Computed values

Within r2SCAN with spin–orbit coupling, CaPd2As2 in I4/mmm (r2SCAN structure) is found to have a ρλ along the a axis at constant λ of 17.6 ×10⁻¹⁶ Ω m², a resistivity–mean free path product for transport along c, constant-λ approximation of 10.5 ×10⁻¹⁶ Ω m² and a ρ×λ figure of merit (constant mean free path, from the isotropic average of the conductivity tensor) of 14.4 ×10⁻¹⁶ Ω m².